DFT results

Ag3InAl2Se6 (I-4), negative charge carriers (e⁻)
functional: r²SCAN + spin-orbit coupling
Seebeck coefficient at 600 K (doping 1e+18 per cm³): -343 μV/K
Seebeck coefficient at 600 K (doping 1e+19 per cm³): -162 μV/K
Seebeck coefficient at 600 K (doping 1e+20 per cm³): -46 μV/K

LaYZn2As2O2 (P4mm), electrons
functional: HSE06 + spin-orbit coupling
Seebeck coefficient at 600 K (doping 1e+18 per cm³): -516 μV/K
Seebeck coefficient at 600 K (doping 1e+19 per cm³): -327 μV/K
Seebeck coefficient at 600 K (doping 1e+20 per cm³): -182 μV/K
Seebeck coefficient at 600 K (doping 1e+21 per cm³): -76 μV/K

SrAu2O4 (I4_1/a), negative charge carriers (e⁻)
functional: HSE06 + spin-orbit coupling
Seebeck coefficient at 600 K (doping 1e+18 per cm³): -722 μV/K
Seebeck coefficient at 600 K (doping 1e+19 per cm³): -524 μV/K
Seebeck coefficient at 600 K (doping 1e+20 per cm³): -326 μV/K
Seebeck coefficient at 600 K (doping 1e+21 per cm³): -135 μV/K

Mg2Sn2As3P (C2), holes
functional: r²SCAN + spin-orbit coupling
Seebeck coefficient at 600 K (doping 1e+18 per cm³): 600 μV/K
Seebeck coefficient at 600 K (doping 1e+19 per cm³): 405 μV/K
Seebeck coefficient at 600 K (doping 1e+20 per cm³): 228 μV/K
Seebeck coefficient at 600 K (doping 1e+21 per cm³): 100 μV/K

IrSiTe (P2_1/c), holes
functional: HSE06 + spin-orbit coupling
Seebeck coefficient at 600 K (doping 1e+18 per cm³): 660 μV/K
Seebeck coefficient at 600 K (doping 1e+19 per cm³): 463 μV/K
Seebeck coefficient at 600 K (doping 1e+20 per cm³): 273 μV/K
Seebeck coefficient at 600 K (doping 1e+21 per cm³): 116 μV/K

AgScP2S6 (P-31c), holes
functional: HSE06 + spin-orbit coupling
Seebeck coefficient at 600 K (doping 1e+18 per cm³): 801 μV/K
Seebeck coefficient at 600 K (doping 1e+19 per cm³): 602 μV/K
Seebeck coefficient at 600 K (doping 1e+20 per cm³): 404 μV/K
Seebeck coefficient at 600 K (doping 1e+21 per cm³): 207 μV/K

Li2GeO3 (Cmc2_1), negative charge carriers (e⁻)
functional: HSE06 + spin-orbit coupling
Seebeck coefficient at 600 K (doping 1e+18 per cm³): -502 μV/K
Seebeck coefficient at 600 K (doping 1e+19 per cm³): -306 μV/K
Seebeck coefficient at 600 K (doping 1e+20 per cm³): -130 μV/K

Sr3Al3N5 (P-1), holes
functional: HSE06 + spin-orbit coupling
Seebeck coefficient at 600 K (doping 1e+18 per cm³): 734 μV/K
Seebeck coefficient at 600 K (doping 1e+19 per cm³): 535 μV/K
Seebeck coefficient at 600 K (doping 1e+20 per cm³): 337 μV/K
Seebeck coefficient at 600 K (doping 1e+21 per cm³): 137 μV/K